Simulation summary

Q: What does DFT-HSE06 give for magnesium mercury zinc telluride (Mg₂HgZnTe₄) [I-4]?
A: The calculated minimum direct band gap is 2.12 eV and the calculated E_g^SOC is 1.83 eV.

Q: What does DFT-HSE06 give for Ba₁₁Zr₅Sb₆O₃₃ [R3m]?
A: The calculated minimum direct band gap is 2.98 eV and the calculated E_g^SOC is 2.88 eV.

Task: estimate the DFT-HSE06 result for LiLa2VO6 [P-1].
Answer: calculated minimum direct band gap 4.48 eV

Q: What does DFT-HSE06 give for CuAlGe₂N₄ [Pc]?
A: The calculated minimum direct band gap is 2.50 eV.

Q: What does DFT-HSE06 give for zinc thorium nitride (ZnThN₂) [P6₃/mmc]?
A: The calculated minimum direct band gap is 2.73 eV, the D_calc is 7.43 g/cc and the energy relative to competing phases is -5 meV atom⁻¹.

Q: What does r²SCAN+D4 give for lithium copper telluride (Li₄Cu₂Te₃) [P-3m1]?
A: The calculated minimum direct band gap is 0.60 eV.

Task: estimate the DFT-HSE06 result for MoGeSi [P3₂12].
Answer: calculated minimum direct band gap 0.95 eV

Q: What does DFT-HSE06 give for CeCmO₄ [P4/mmm]?
A: The calculated minimum direct band gap is 1.49 eV.

Q: What does DFT-HSE06 give for zinc indium tin nitride (ZnIn₃SnN₅) [P2₁]?
A: The calculated minimum direct band gap is 0.95 eV.

Q: What does DFT-HSE06 give for Te3Se [P3m1]?
A: The calculated minimum direct band gap is 0.53 eV.

Q: What does DFT-HSE06 give for aluminum tantalum oxide (AlTaO₄) [I4₁md]?
A: The calculated minimum direct band gap is 4.31 eV and the calculated E_g^SOC is 4.29 eV.

Task: estimate the r²SCAN+rVV10 result for magnesium beryllium telluride (MgBe₃Te₄) [P2₁].
Answer: calculated minimum direct band gap 2.54 eV

Q: What does DFT-HSE06 give for potassium hydride (KH) [P6₃/mmc]?
A: The calculated minimum direct band gap is 4.42 eV.

Q: What does DFT-HSE06 give for LaSiAsPH [Pca2₁]?
A: The calculated minimum direct band gap is 1.17 eV.

Task: estimate the DFT-HSE06 result for MgBe₃Ge₄S₈Cl₈ [Cc].
Answer: calculated minimum direct band gap 3.75 eV

Task: estimate the DFT-r2SCAN result for silver bismuth titanium oxide (AgBiTi₂O₆) [R3].
Answer: calculated minimum direct band gap 2.53 eV

Task: estimate the DFT-HSE06 result for As₂SO₈ [Cc].
Answer: calculated minimum direct band gap 3.68 eV

Q: What does DFT-HSE06 give for gadolinium scandium oxide (Gd₅Sc₃O₁₂) [P-1]?
A: The calculated minimum direct band gap is 5.98 eV and the calculated E_g^SOC is 5.89 eV.

Q: What does DFT-HSE06 give for lithium titanium rhodium silicide (LiTiRhSi) [F-43m]?
A: The calculated minimum direct band gap is 2.33 eV.

Task: estimate the DFT-HSE06 result for PbCO₃ [P6₃mc].
Answer: calculated minimum direct band gap 4.32 eV
Experiment gives PbCO3 (Pnma) a band gap of 4.4 eV.

Task: estimate the DFT-HSE06 result for Na₄Pd₂TeSe₂S [Cm].
Answer: calculated minimum direct band gap 2.06 eV

Task: estimate the DFT-HSE06 result for NaGa(BO₃)F [P-6].
Answer: calculated minimum direct band gap 6.60 eV

Task: estimate the DFT-HSE06 result for rubidium gold sulfide (RbAu₃S₂) [P-3m1].
Answer: calculated minimum direct band gap 3.02 eV

Q: What does r²SCANh give for cesium copper vanadium telluride (CsCu₂VTe₄) [Ama2]?
A: The calculated minimum direct band gap is 1.48 eV, the D_calc is 5.30 g/cc and the energy relative to competing phases is 29 meV atom⁻¹.